Simulation summary

Within r²SCAN, Na6GaP3 (space group P-1) is found to have an electron effective mass of 0.25 m_e. NbHSeS (space group R3m) was studied in r2SCAN+rVV10, where its electron effective mass equals 0.70 m_e. MgMnV5O12 (space group P1) was studied in r2SCAN+U, where its electron effective mass equals 3.60 m_e. Rb2Ag2PdCl6 (space group C2/m) was studied in r2SCAN+rVV10, where its electron effective mass equals 3.70 m_e. C4H16Cl6N2Sn (space group Pnnm) was studied in r2SCAN+rVV10, where its electron effective mass equals 1.20 m_e. Within r²SCAN, triclinic hilgardite (Ca2B5O9Cl·H2O) (space group P1) is found to have an electron effective mass of 0.60 m_e. Sr2P4O12·6H2O (space group P-1) was studied in r²SCAN, where its electron effective mass equals 0.52 m_e. Rb2FeCrF6 (space group I4/mmm) was studied in r2SCAN+U, where its electron effective mass equals 3.50 m_e. CsTiSn2Cl8 (space group P-1) was studied in r2SCAN+U+rVV10, where its electron effective mass equals 9.80 m_e. Within r²SCAN, RbLi3Se2 (space group C2/m) is found to have an electron effective mass of 0.32 m_e. Na2MgHfS4 (space group P2/m) was studied in r²SCAN, where its electron effective mass equals 0.61 m_e. Within r²SCAN, SrNdIO6 (space group P-31c) is found to have an electron effective mass of 0.72 m_e.